crystal  space group  case  functional  remark  result
Hf3ZrS8  R-3m  sheet, 2 layers  DFT-LDA  -  calculated minimum direct band gap 0.978 eV
BaLaCuS3  P21/m  (010) surface, 4.1 Å film  AM05  -  calculated minimum direct band gap 2.219 eV
Mg2PbS3  -  (11-20) film, about 8 Å thick (on the ordered crystal's own axes), with Sn for the outermost Pb  hybrid DFT (HSE06)  -  calculated minimum direct band gap 2.263 eV
Ruddlesden-Popper Sr$_{2}$TiO$_{4}$  -  -  DFT-LDA  -  calculated minimum direct band gap 2.152 eV
PbZnTe2  P3m1  sheet, 1 layer  HISS+SOC  -  calculated minimum direct band gap 1.813 eV; hole effective mass (harmonic mean over directions) 0.768 m_0
orthorhombic Ag$_{2}$SiS$_{3}$ (100) surface  Cmc2$_{1}$  d$_{slab}$ = 5.7 Å  hybrid DFT (HSE06)  -  calculated minimum direct band gap 3.306 eV
orthorhombic RbMnO$_{4}$  Pnma  -  HSE12s  -  calculated minimum direct band gap 3.701 eV
orthorhombic LuBiO$_{3}$ (100) surface  Pnma  d$_{slab}$ = 6.1 Å  hybrid DFT (HSE06)  -  calculated minimum direct band gap 3.716 eV
CdHgOSe  Pca21  (100) surface, 10.0 Å film  hybrid DFT (HSE06)  -  calculated minimum direct band gap 1.243 eV
Pb2GeBr6  P-31m  -  hybrid DFT (HSE06)  -  calculated minimum direct band gap 2.964 eV; hole effective mass (harmonic mean over directions) 0.943 m_0
Hf2ZrS4Se2  Cm  sheet, 2 layers  r2SCAN+rVV10  -  calculated minimum direct band gap 1.195 eV
orthorhombic Cs$_{2}$Pt$_{2}$NiSe$_{4}$ (110) surface  Fmmm  d$_{slab}$ = 5.7 Å  HLE16  doubtful: the gap is so narrow that the bands may be crossed or inverted  calculated minimum direct band gap 0.135 eV
orthorhombic TlF  Pbcm  -  HSE06@PBE  -  calculated minimum direct band gap 3.801 eV
trigonal ZrGe$_{2}$O$_{6}$  P$\bar{3}$1m  -  hybrid DFT (HSE06)  -  calculated minimum direct band gap 5.535 eV
monoclinic Sc$_{2}$GaAlN$_{4}$ (010) surface  C2/m  d$_{slab}$ = 4.6 Å  HISS  -  calculated minimum direct band gap 1.932 eV
rhombohedral Pb$_{2}$STe  R3m  -  MS0  -  calculated minimum direct band gap 1.619 eV